Calculations on the reaction O-AlMe2* + Me2NNH2 → O-AlMe(NHNMe2)* + CH4 (co-reactant's ligand exchange; following O-H* + AlMe3 → O-AlMe2* + CH4; the grafted Al is bonded to one O and one OH of the surface) on α-cristobalite SiO₂(101) with a single-silanol density of 4.9 nm⁻² (lateral cell size 1.63 nm²) with transition-state theory on HSE06-D3(BJ)//r2SCAN+rVV10 with a ωB97M-V cluster correction (remark: r2SCAN+rVV10 missed its lab check on barriers) yield a log10 of the rate constant of crossing the barrier in s⁻¹ (from the adsorbed state, 100 °C) of -0.1, a log10 of the rate constant of crossing the barrier in s⁻¹ (from the adsorbed state, 200 °C) of 2.4, a log10 of the rate constant of crossing the barrier in s⁻¹ (from the adsorbed state, 300 °C) of 4.0 and a log10 of the rate constant of crossing the barrier in s⁻¹ (from the adsorbed state, 400 °C) of 5.2.
Calculations on the band of the C-H stretch of CH3 bonded to C (mixed with the C-H stretch of CH2 bonded to C and Ga; one mode per cell) at the reacting site after the step O-H* + GaEt3 → O-GaEt2* + C2H6 on hydroxylated m-HfO₂(1̄11) with 2.3 terminal and 2.3 bridging OH groups per nm² (A_cell = 1.3 nm²) with rev-vdW-DF2 (remark: such values missed their lab check in r2SCAN+rVV10; the product may have lower forms) yield a harmonic wavenumber of 2958 cm-1.